Simulation summary

We ran r²SCAN on CsCuH2 (R-3m) and found that its distance to the next valence band is 0.12 eV.

When C10H6Br2O2S3 (P-1) is calculated with r²SCAN+rVV10, the distance to the next valence band is 0.05 eV.

When anti-Ruddlesden–Popper Ba4As2O (I4/mmm) is calculated with r²SCAN+rVV10, the distance to the next valence band is 0.00 eV.

When PbIBr (P3m1) is calculated with r²SCAN+rVV10, the distance to the next valence band is 0.52 eV.

When Cs2AgCl3 (Pnma) is calculated with r²SCAN+rVV10, the distance to the next valence band is 0.00 eV.

We ran r²SCAN on BiCuO3 (Pnma) and found that its distance to the next valence band is 0.00 eV.

We ran r²SCAN on CsNaAgH3 (P21/m) and found that its distance to the next valence band is 0.50 eV.

We ran r²SCAN on platinum diphosphide (Pnnm) and found that its distance to the next valence band is 1.10 eV.

We ran r²SCAN+rVV10 on C13H7Cl2FO2 (P21) and found that its distance to the next valence band is 0.06 eV.

We ran r²SCAN on Ca5Cu2N4 (P4/ncc) and found that its distance to the next valence band is 0.00 eV.

When LiBaCl3 (Pm-3m) is calculated with r²SCAN, the distance to the next valence band is 0.00 eV.

We ran r²SCAN on HgBeS2 (Pmn21) and found that its distance to the next valence band is 0.44 eV.

When RbNaSr2Br6 (R3) is calculated with r²SCAN+rVV10, the distance to the next valence band is 0.00 eV.

We ran r²SCAN+rVV10 on NdY2In3Se6 (C2/m) and found that its distance to the next valence band is 1.58 eV.

When C2H3O3PPb (R-3) is calculated with r²SCAN+rVV10, the distance to the next valence band is 0.01 eV.

We ran r²SCAN on ZnAlON (Pmc21) and found that its distance to the next valence band is 0.28 eV.

When Tm4O4(BO3)Cl (P21/c) is calculated with r²SCAN, the distance to the next valence band is 0.00 eV.

When NaLaSiO4 (Pnma) is calculated with r²SCAN, the distance to the next valence band is 0.00 eV.

When BeIBr (Ima2) is calculated with r²SCAN+rVV10, the distance to the next valence band is 0.18 eV.

We ran r²SCAN on YScO2S (P21/m) and found that its distance to the next valence band is 0.22 eV.

When Ba2LaInSe4 (P2/m) is calculated with r²SCAN+rVV10, the distance to the next valence band is 1.53 eV.

When CsIOF4 (Pnma) is calculated with r²SCAN, the distance to the next valence band is 0.00 eV.

When K2Li2PbO4 (C2/m) is calculated with r²SCAN, the distance to the next valence band is 0.03 eV.

When YAsS3 (Ama2) is calculated with r²SCAN+rVV10, the distance to the next valence band is 0.52 eV.